Ru3RhAl4 (space group I4/mmm, no. 139) by r²SCAN → permittivity at 633 nm (ε1) -0.25, permittivity at 633 nm (ε2) 5.5
La3Ga2Ge3 (space group I4cm, no. 108) by r²SCAN → permittivity at 633 nm (ε1) 4.6, permittivity at 633 nm (ε2) 19